DFT results

Cu4GaTe5 in R3m, (11-20) surface, 4.2 Å film; r2SCAN; work function: 5.37 eV
orthorhombic SrRh2Ga2 in Fddd, #70, (010) surface, 5.2 Å film; GAM; surface energy γ: 0.98 J m⁻²
monoclinic ZrS2Br2 in C2/m, #12; r2SCAN+D3(BJ); hole effective mass mh* harmonically averaged over directions: 2.505 mₑ
monoclinic Au5Ag5Sn2 in C2/m, #12, Pd_Au defect (next to 7 Ag, 3 Au and 2 Sn), 1 in 15; r2SCAN+SOC; density of states N(E) averaged over approximately EF ± 0.4 eV: 0.293 states/eV per atom
orthorhombic Mg5La6Ag in Cmmm, #65, (010) surface, 16.5 Å film; r2SCAN+SOC; work function: 3.12 eV
TiPd5Si in P4/mmm, neutral Pd vacancy (11-fold site), 28-atom cell; v2-sregTM; density of states N(E) averaged over approximately EF ± 0.4 eV: 0.573 states/eV per atom
hexagonal Ti6CoSb2 in P-62m, #189, Sb_Ti⁰ defect (14-fold site), 27-atom cell; HSE06; density of states N(E) averaged over approximately EF ± 0.4 eV: 0.553 states/eV per atom
trigonal GaAl5As5Sb in P3m1, #156, V_As⁰ defect (site 2 of 5), 48-atom cell, from the pure elements; HSE06 (remark: doubtful: it includes the strain energy of another functional's geometry); E_f: 3.51 eV